We ran DD-PBE0 on HSE06 geometries on the O-Hf pair (O_i–Hf_Zr) in monoclinic ZrO2 (space group P21/c) (charge +1, spin 1/2, about C1 symmetry, nucleus: Zr with 8 O at 2.07 to 2.58 Å, 2.58 Å from the atom with the most spin) (remark: this charge is never the stable one; the isotropic part is numerically unsure by about 3 MHz; the isotropic part lacks core polarization) and found that its isotropic ⁹¹Zr HFCC is 3.08 MHz.